PBEsol+D3(BJ) run on BiSbS3 (C2/m), sheet, 2 layers finished: ionization potential (IP) = 5.94 eV
r²SCAN run on Y5Cu4Al (P4/mmm), (110) surface, 9.7 Å film finished: density of states N(E) averaged over approximately EF ± 0.2 eV = 0.787 states/eV per atom
AM05 run on Co19PdB8P4 (C2/m) finished: density of states N(E) averaged over approximately EF ± 0.4 eV = 1.055 states/eV per atom, spin polarization near EF = -13.94 %, largest single-site spin moment (m_max) = 0.543 Bohr magnetons
r²SCAN run on Mn5Si3-type Y5Si3, Cd substituting for Si (Cd_{Si}), 8.33% Cd-doped finished: density of states N(E) averaged over approximately EF ± 0.4 eV = 0.631 states/eV per atom
HISS run on FePd2Ni6 (C2/m), (100) surface plane, 10.2 Å thick (remark: doubtful: the run may have ended in a false, metastable or unconverged electronic or spin state) finished: total magnetic moment per atom = 1.01 μB/atom
r²SCAN run on HfNb4C3 (P63/mmc), Zr substituting for Hf, 16.7% Zr finished: density of states N(E) averaged over approximately EF ± 0.4 eV = 0.532 states/eV per atom
LDA run on ordered AlAs0.6Sb0.4 (R3m), (11-20) surface plane, 4.1 Å thick (remark: doubtful: it includes the strain energy of another functional's geometry) finished: γ_surf = 0.63 J/m^2
r²SCAN run on SrAl3Si (I4mm), neutral Si vacancy, 45-atom cell finished: density of states N(E) averaged over approximately EF ± 0.4 eV = 0.327 states/eV per atom